According to DFT-r2SCAN, a Ga atom (bonded to 5 O; 3.79 Å from the defect) at an O vacancy (charge 0; the missing O was bonded to 1 In, 1 Ga and 2 Zn; nearest metals Ga at 1.5 Å, Zn at 1.5 Å, Zn at 2.3 Å, In at 2.7 Å and Ga at 3.4 Å) in amorphous In-Ga-Zn oxide (In:Ga:Zn = 1:3:2) (remark: not checked against measurements; a learned potential made the glass; with the core hole its sign may differ) has a Ga 1s binding energy shift in the initial-state approximation, relative to the Ga mean in the pristine film of 0.09 eV and a ΔEB(Ga 1s, initial state) with respect to the same site in the defect-free cell of -0.09 eV. At the DFT-r2SCAN level, a Ga atom (bonded to 4 O; to 5 O without the defect; 2.01 Å from the defect) at an O vacancy (charge +2; the missing O was bonded to 1 In, 2 Ga and 1 Zn; nearest metals Ga at 1.9 Å, Ga at 2.0 Å, Zn at 2.1 Å, In at 2.5 Å and Zn at 3.7 Å) in amorphous InGaZnO4 of low density (5.24 g/cm³) (remark: not checked against measurements; a learned potential made the glass; includes a lasting rearrangement of the glass; without the cell's charged background, about 0.2 eV higher per unit of positive charge; with the core hole its sign may differ) shows a Ga 1s binding energy shift in the initial-state approximation, relative to the Ga mean in the pristine film of 0.14 eV and a ΔEB(Ga 1s, initial state) with respect to the same site in the defect-free cell of 0.23 eV. At the DFT-r2SCAN level, a Ga atom (bonded to 4 O; to 5 O without the defect; 3.69 Å from the defect) at interstitial H (charge -1; as a hydroxyl; nearest metals Ga at 2.3 Å, In at 2.5 Å, In at 2.7 Å, In at 2.9 Å and Zn at 3.2 Å) in amorphous In-Ga-Zn oxide (In:Ga:Zn = 2:2:1) (remark: not checked against measurements; a learned potential made the glass; metals trap two of the electrons, and in HSE06 such forms are almost never as stable as charge +1; without the cell's charged background, about 0.2 eV higher per unit of positive charge; with the core hole its sign may differ) shows a Ga 1s binding energy shift in the initial-state approximation, relative to the Ga mean in the pristine film of 0.04 eV and a ΔEB(Ga 1s, initial state) with respect to the same site in the defect-free cell of -0.04 eV. At the DFT-r2SCAN level, a Ga atom (bonded to 5 O; 3.93 Å from the defect) at interstitial H (charge +1; as a hydroxyl; nearest metals In at 2.5 Å, Ga at 2.5 Å, In at 2.6 Å, Ga at 3.0 Å and Ga at 3.0 Å) in In-Ga-Zn oxide (amorphous, 1:2:1 metal atomic ratio) (remark: not checked against measurements; a learned potential made the glass; includes a lasting rearrangement of the glass; without the cell's charged background, about 0.2 eV higher per unit of positive charge; with the core hole its sign may differ) shows a Ga 1s binding energy shift in the initial-state approximation, relative to the Ga mean in the pristine film of 0.22 eV and a ΔEB(Ga 1s, initial state) with respect to the same site in the defect-free cell of -0.01 eV. At the DFT-r2SCAN level, a Ga atom (with a share of the trapped electrons; neighbours O at 1.92, 1.94 and 1.96 Å; nearest metal In at 2.74 Å; 1.7 Å from the defect) at an O vacancy holding one H (charge -1; as H on metal; the missing O was bonded to 1 In and 2 Ga; nearest metals Ga at 1.7 Å, In at 1.8 Å, Ga at 2.3 Å, Ga at 3.2 Å and Ga at 3.3 Å) in In-Ga-Zn oxide (amorphous, 1:4:1 metal atomic ratio) (remark: not checked against measurements; a learned potential made the glass; metals trap two of the electrons, and in HSE06 such forms are almost never as stable as charge +1; without the cell's charged background, about 0.2 eV higher per unit of positive charge; with the core hole its sign may differ) shows a Ga 1s binding energy shift in the initial-state approximation, relative to the Ga mean in the pristine film of 0.01 eV and a ΔEB(Ga 1s, initial state) with respect to the same site in the defect-free cell of -0.18 eV. At the DFT-r2SCAN level, a Ga atom (bonded to 4 O; 3.35 Å from the defect) at interstitial H (charge -1; as H on metal; nearest metals Ga at 1.8 Å, In at 1.9 Å, In at 2.7 Å, Ga at 2.9 Å and Ga at 3.4 Å) in amorphous indium gallium oxide with an atomic In:Ga ratio of 1:2 (remark: not checked against measurements; a learned potential made the glass; usually not the lowest form at this charge; without the cell's charged background, about 0.2 eV higher per unit of positive charge; with the core hole its sign may differ) shows a Ga 1s binding energy shift in the initial-state approximation, relative to the Ga mean in the pristine film of -0.54 eV and a ΔEB(Ga 1s, initial state) with respect to the same site in the defect-free cell of -0.11 eV. According to DFT-r2SCAN, a Ga atom (with a share of the trapped electrons; neighbours O at 1.86, 1.87 and 1.93 Å; nearest metal Ga at 2.39 Å; 2.81 Å from the defect) at interstitial H (charge -1; as a hydroxyl; nearest metals Ga at 2.5 Å, Ga at 2.5 Å, Ga at 2.8 Å, Ga at 3.0 Å and Ga at 3.0 Å) in non-crystalline Ga2O3 (remark: not checked against measurements; a learned potential made the glass; metals trap two of the electrons, and in HSE06 such forms are almost never as stable as charge +1; includes a lasting rearrangement of the glass; without the cell's charged background, about 0.2 eV higher per unit of positive charge; with the core hole its sign may differ) has a Ga 1s binding energy shift in the initial-state approximation, relative to the Ga mean in the pristine film of -0.26 eV and a ΔEB(Ga 1s, initial state) with respect to the same site in the defect-free cell of -0.22 eV. At the DFT-r2SCAN level, a Ga atom (bonded to 4 O; 3.32 Å from the defect) at an O vacancy (charge 0; the missing O was bonded to 3 In and 1 Zn; nearest metals In at 1.9 Å, In at 2.2 Å, Zn at 2.3 Å, In at 2.3 Å and Zn at 3.2 Å) in In-Ga-Zn oxide (amorphous, 4:2:3 metal atomic ratio) (remark: not checked against measurements; a learned potential made the glass; it may ionize in a larger cell; with the core hole its sign may differ) shows a Ga 1s binding energy shift in the initial-state approximation, relative to the Ga mean in the pristine film of -0.01 eV and a ΔEB(Ga 1s, initial state) with respect to the same site in the defect-free cell of -0.01 eV. According to DFT-r2SCAN, a Ga atom (bonded to 5 O; 3.36 Å from the defect) at interstitial H (charge +1; as a hydroxyl; nearest metals In at 2.6 Å, In at 2.6 Å, In at 2.9 Å, In at 3.2 Å and Ga at 3.4 Å) in amorphous indium gallium oxide with an atomic In:Ga ratio of 2:1 (remark: not checked against measurements; a learned potential made the glass; without the cell's charged background, about 0.2 eV higher per unit of positive charge; with the core hole its sign may differ) has a Ga 1s binding energy shift in the initial-state approximation, relative to the Ga mean in the pristine film of -0.19 eV and a ΔEB(Ga 1s, initial state) with respect to the same site in the defect-free cell of 0.01 eV. According to DFT-r2SCAN, a Ga atom (with a share of the trapped electrons; neighbours O at 1.86, 1.89 and 1.91 Å; nearest metal Ga at 2.50 Å; 1.34 Å from the defect) at an O vacancy (charge 0; the missing O was bonded to 2 Ga and 1 Zn; nearest metals Ga at 1.3 Å, Ga at 1.7 Å, Zn at 2.3 Å, Ga at 3.1 Å and Zn at 3.1 Å) in In-Ga-Zn oxide (amorphous, 1:3:6 metal atomic ratio) (remark: not checked against measurements; a learned potential made the glass; with the core hole its sign may differ) has a Ga 1s binding energy shift in the initial-state approximation, relative to the Ga mean in the pristine film of 0.07 eV and a ΔEB(Ga 1s, initial state) with respect to the same site in the defect-free cell of 0.10 eV. At the DFT-r2SCAN level, a Ga atom (bonded to 4 O; to 5 O without the defect; 2.47 Å from the defect) at interstitial H (charge +1; as a hydroxyl; nearest metals Zn at 2.4 Å, Ga at 2.5 Å, In at 2.7 Å, Zn at 2.8 Å and Ga at 3.1 Å) in amorphous In-Ga-Zn oxide (In:Ga:Zn = 2:1:1) (remark: not checked against measurements; a learned potential made the glass; without the cell's charged background, about 0.2 eV higher per unit of positive charge; with the core hole its sign may differ) shows a Ga 1s binding energy shift in the initial-state approximation, relative to the Ga mean in the pristine film of 0.02 eV and a ΔEB(Ga 1s, initial state) with respect to the same site in the defect-free cell of 0.24 eV.